compound & space group & method & remark & excess enthalpy over a mechanical mixture of C2 HfZrTiN$_3$ and C2 HfZrAlN$_3$ [meV per atom] \\
\hline
AlHf$_2$N$_6$TiZr$_2$ & C2 & DFT-LDA & doubtful: it includes the strain energy of another functional's geometry & -7.037 \\